At the r2SCAN level, N substituting for O at the (100) twin boundary in monoclinic HfO2 (most stable site, charge -1, one solute atom per 1.10 nm²) (remark: no finite-size charge correction) shows a nearest Hf neighbour distance from the N solute of 2.12 Å, a nearest O neighbour distance from the N solute of 2.57 Å, a Bader charge on the N solute atom of -1.76 e and a V_Voronoi of the N solute of 12.1 Å^3.

According to RPBE//r²SCAN+rVV10, the reaction ZrI* + F* + SiI4(g) → ZrI2* + SiFI3(g) at the added Zr atom (originally bonded to 6 F) on β-ZrF4(100) with one added ZrF4 unit (surface area of 1.54 nm² per cell) (remark: not checked against measurements) has a ligand-uptake reaction energy of 0.05 eV.

At the HSE06 on r²SCAN geometries level, an O atom (bonded to 3 Ga; 3.52 Å from the defect) at an O vacancy holding two H (charge +2; as one H on metal and a hydroxyl; the missing O was bonded to 3 Ga; nearest metals Ga at 2.0 Å, Ga at 2.1 Å, Ga at 2.3 Å, Ga at 2.8 Å and Ga at 3.1 Å) in amorphous In-Ga-O with In:Ga = 1:2 (remark: such values missed their lab check; a learned potential made the glass) shows a C_Q (e²qQ/h) of ¹⁷O of 6.55 MHz.

According to ωB97X-D3(BJ), Pt(acac)2 + Cl → Pt(CH3C(O)CHC(CH2)O)(acac) + HCl in the gas phase (acac: acetylacetonate) has a Δ‡S at 298 K and 1 bar (doublet PES, referenced to separated reactants) of -105.7 J/(mol K) and a zero-point energy correction to the activation enthalpy from separated reactants (doublet pathway) of -18.2 kJ/mol.

According to r²SCAN+rVV10, the band of the antisymmetric Ru-N stretch of NH2 bonded to two Ru (2 modes per cell) at the reacting site after the step N2H4 → NH2* + NH2* (N2H4 dissociates at its N-N bond) on bare Ru(0001) (1.0 nm² cell) (remark: such values missed their lab check in r2SCAN+rVV10; the product may have lower forms) has a lowest harmonic normal-mode frequency within the band of 331 cm-1 and a highest harmonic frequency in the band of 338 cm-1.

At the r²SCAN ΔSCF on r²SCAN+rVV10 geometries level, a surface O atom (bonded to 3 Ti, and to C of the adsorbate; 0.1 Å above the adsorbate-free surface's top heavy atom) beside reacted CF2 (turned into CHF2 (with H from the slab, on O)) on TiN(111), with a full layer of O in the places of the next N, and H on one O in three (coverage 1.08 per nm²) (remark: its lab check passed, but had no case like this; an idealized termination; other products may be lower) shows an O 1s binding energy (referenced to the Fermi level, calibrated to one measured line) of 533.21 eV.

According to HSE06 on r²SCAN geometries, a Ga atom (neighbours O at 1.81, 1.81, 1.86 and 1.94 Å; nearest metal Zn at 3.11 Å; 3.5 Å from the defect) at an O vacancy (charge +2; the missing O was bonded to 1 In and 2 Ga; nearest metals In at 1.9 Å, Ga at 2.2 Å, Ga at 2.7 Å, Ga at 3.4 Å and Ga at 3.5 Å) in In-Ga-Zn oxide (amorphous, 3:2:1 metal atomic ratio) (remark: such values missed their lab check; a learned potential made the glass; includes a lasting rearrangement of the glass) has a quadrupole interaction constant C_Q of the ⁷¹Ga nucleus of -24.8 MHz and an EFG asymmetry parameter η of 0.67.

According to HSE06 (relaxed in HSE06), interstitial H in amorphous SnO2 (156-atom sample no. 5) (remark: a learned potential made the glass; not checked against measurements; the RPA puts such levels lower in energy) has an E_CBM − ε(+1/-1) for the lowest-energy site at each q (hydride only at q = -1) of -1.27 eV and an E_CBM − ε(+1/-1), each charge state in its own ground-state site of -0.63 eV.

According to r²SCAN+rVV10 on r²SCAN geometries, interstitial Mo in amorphous Al2SiO5 (ensemble mean over amorphous models, lowest-energy site in each) (remark: not checked against measurements; a learned potential made the glass) has an ε(3+/2+) − Ev of 1.28 eV and an ε(2+/0) − Ev of 2.81 eV.

At the r²SCAN on HSE06 geometries level, a defect pair of a fluorine substitutional on oxygen and a tantalum substitutional on hafnium in HfZrO4 (space group Pc, No. 7) (polar orthorhombic, layer-by-layer Hf/Zr ordering on (001), defect charge -1, total spin 1/2, O site (nearest neighbors: 2 Hf + 2 Zr, avg. 2.19 Å), defect point group ≈ C1) (remark: this charge is never the stable one) shows a sum of F atomic spin populations of 0.00 electrons, a sum of Hf atomic spin populations of 0.05 electrons, a sum of O atomic spin populations of 0.27 electrons, a sum of Ta atomic spin populations of 0.55 electrons and a sum of Zr atomic spin populations of 0.13 electrons.

At the TASK level, an O vacancy near the interface of SiO2 on the polar faces of Al0.25Ga0.75N (4.7 Å into the amorphous SiO2 from interface 2, the N face, (000-1), of Al0.25Ga0.75N against SiO2, at a site bonded to 2 Si) (remark: one site in one model; its rebonding leaves an atom further out short of a bond; the same calculation in HSE06 missed its lab check) shows a (+2/0) charge transition level above the VBM of Al0.25Ga0.75N of 1.28 eV.

At the r²SCAN ΔSCF on r²SCAN+rVV10 geometries level, a Si atom (in Cl3Si; bonded to 3 Cl, and to Al of the surface) of the adsorbed product of the step Si2Cl6 → SiCl3* + SiCl3* (SiCl3 = trichlorosilyl) on clean AlN(10-10) (coverage 1.08 × 10¹⁴ cm⁻²) (remark: its lab check passed, but had no case like this; the product may have lower forms) shows a Si 2p3/2 BE (vs. E_vac of the adsorbate-free surface, one-point calibration to experiment) of 107.21 eV.

At the r2SCAN level, interstitial oxygen in amorphous indium gallium oxide (In:Ga = 1:5) (at a site where it sits at charge 0 as a peroxide ion, one O bonded to Ga at 2.00 and 2.02 Å, the other O to Ga at 1.86 Å and In at 2.52 Å, EF at the CBM, referenced to ½O2) (remark: a learned potential made the glass; not checked against measurements, and a related check on crystals missed; a single hole may be bound too weakly; one site in one model; includes a lasting rearrangement of the glass) shows a defect formation energy, q = -1 of 0.00 eV.

According to optB88-vdW//rev-vdW-DF2, the reaction (CH3)2NNH2* → N(CH3)2* + NH2* on Ir(111) precovered with 2.5 Me-amd per nm² (1.61 nm² cell, Me-amd: N,N'-dimethylacetamidinate) (remark: the same calculation in rev-vdW-DF2 missed its lab check on clean surfaces' barriers; the clean surface's cell may differ in width) has a difference in gas-referenced transition-state energy between the covered and clean surfaces (covered − clean) of 0.76 eV.

At the HISS level, a near-interface Si vacancy in Si2N2O/Si(001) (0.9 Å into the Si from interface 1, at a site bonded to 2 N + 2 Si, Fermi level at the VBM of Si, against Si) (remark: one site in one model; not converged with the cell's size; not checked against measurements) shows a formation energy (q = -3) of 9.30 eV.

According to r²SCAN+rVV10, GaN with dual cation substitution by Li (8.33%) and Ta (8.33%) in the layered-hexagonal (h-BN-type) phase, layers held planar (0 GPa, Ga40Li4Ta4N48 quasirandom supercell, single configuration) has an ECN of N of 3.8 and a d_mean(N), bond length of 1.962 Å.